Calculations on a H interstitial (Hᵢ) in theta-Al₂O₃ (charge 0, spin 1/2, about Cs symmetry, nucleus: Al with 6 O at 1.83 to 2.01 Å, 4.29 Å from the atom with the most spin) with HSE06 (remark: this charge is never the stable one; the isotropic part lacks core polarization) yield a smallest-magnitude principal value of the ²⁷Al hyperfine tensor of 17.0 MHz, a principal ²⁷Al hyperfine coupling of second-largest magnitude of 17.0 MHz and a largest-magnitude principal component of A(²⁷Al) of 21.3 MHz. With HSE06, we obtain for C incorporated on the Al sublattice (C_Al) in wurtzite AlN (charge -2, spin 1/2, about Cs symmetry, nucleus: Al with 4 N at 1.86 to 1.90 Å, 2.95 Å from the atom with the most spin, mean of 2 alike) (remark: this charge is never the stable one; the isotropic part lacks core polarization) a smallest-magnitude principal value of the ²⁷Al hyperfine tensor of 15.5 MHz, a principal ²⁷Al hyperfine coupling of second-largest magnitude of 16.3 MHz and a largest-magnitude principal component of A(²⁷Al) of 22.1 MHz.